DFT results

Q: What does PBE0-D3(BJ)//ωB97X-D3(BJ) give for the gas-phase dissociative electron attachment e⁻ + Ti(vinyl)(NMe2)3 → Ti(vinyl)(NMe2)2 + NMe2⁻ (remark: not checked against measurements)?
A: The thermochemical threshold E_th(0 K) is 2.90 eV.

Task: estimate the r2SCAN+rVV10 result for polar orthorhombic (Pca21) HfO2 with La on 12.5% of the cation sites and F on 6.25% of the anion sites (stress-free, one quasi-random Hf28La4O60F4 cell).
Answer: mean bond length at F sites 2.204 Å

Q: What does hybrid DFT (HSE06) give for substitutional Ru in cubic diamond (C) (charge +1, spin 1/2, about D2d symmetry, nucleus: C with 4 C at 1.53 to 1.54 Å, 5.05 Å from the atom with the most spin, mean of 4 alike)?
A: The A(¹³C) principal value (smallest in magnitude) is 1.58 MHz, the intermediate-magnitude principal value of the ¹³C hyperfine tensor is 1.67 MHz, the principal ¹³C hyperfine coupling constant of largest magnitude is 2.86 MHz and the core-polarization contribution to the ¹³C isotropic hyperfine coupling constant is -0.27 MHz.

Task: estimate the DFT (r2SCAN) result for O on P's site next to Si on In's site in zinc-blende InP (space group F-43m) (charge +2, Cs symmetry, local vibrational mode: the 4th highest of 7 found about its light atoms) (remark: the defect has a further local mode, which wasn't calculated; may lie within the host's longitudinal optical band).
Answer: Δω_harm (¹⁶O → ¹⁸O at the defect O) -1.7 1/cm and change in harmonic wavenumber when the defect's silicon-28 atom is replaced by silicon-30 -2.1 1/cm